Simulation summary

With r2SCAN, we obtain for ZnBeSe2 (space group Cm) a bulk modulus of 72 GPa. Calculations on hexagonal Ga2S3 (space group P61) with r2SCAN yield a mean electron mass of 0.30 m_e.